Calculated properties

Y₃Ru₄Sb (R3̄m, no. 166) / r2SCAN meta-GGA / density of electronic states g(E) within roughly 0.2 eV on either side of the Fermi level 0.493 states/eV per atom
ordered Hf₀.₂₅Zr₁.₇₅N₂O (Imm2, no. 44) / r2SCAN meta-GGA / calculated minimum vertical band gap 2.069 eV